With OFR2, we obtain for monoclinic NaSiH (P21/m) a mean atomic volume of 16.2 A^3/atom. Calculations on trigonal Mo3SSe3Te2 (P3m1) (with the lattice vectors of Zr3SSe3Te2) with DFT-HSE06 yield a largest single-site spin moment (m_max) of 2.181 Bohr magnetons. Calculations on orthorhombic Y4SbS3 (Cmmm) with DFT-HSE06 yield a mean atomic volume of 23.0 A^3/atom. Calculations on tetragonal titanium aluminide (P4/mmm) (with the lattice vectors of MnAl) with DFT (LDA) yield a density of states within about 0.2 eV of the Fermi energy of 0.840 states/eV per atom and a Fermi velocity averaged over the Fermi surface of 3.330 10⁵ m/s. Calculations on monoclinic FeGa2Zr6N3 (C2/m) with DFT-r2SCAN yield an enthalpy of formation of -1.12 eV/atom. With DFT-r2SCAN, we obtain for triclinic WInLu5O12 (P1) (remark: without LO-TO splitting) a highest optical phonon frequency at Γ of 818 1/cm. With DFT-PBEsol, we obtain for Cs2K2CdP2 (R-3m) a B0 of 16 GPa. Calculations on tetragonal NiCu2Mo (P4/mmm) with HSE12s (remark: doubtful: a missing or small moment may come from starting with too little spin, or none; without LO-TO splitting) yield a highest optical phonon frequency at Γ of 243 1/cm. With DFT-PBEsol, we obtain for AgAuCuPSe4 (I-4) a mean atomic volume of 22.5 A^3/atom. Calculations on ZnMoPt6 (P4/mmm) with optB86b-vdW yield an enthalpy of formation of -0.34 eV/atom. Calculations on rhombohedral B7N2P4As (R3m) with DFT-PBEsol yield a mean atomic volume of 10.3 A^3/atom. Calculations on hexagonal Ni2Ta (P6/mmm) with BEEF-vdW yield a density of states within about 0.2 eV of the Fermi energy of 1.245 states/eV per atom and a Fermi velocity averaged over the Fermi surface of 3.460 10⁵ m/s.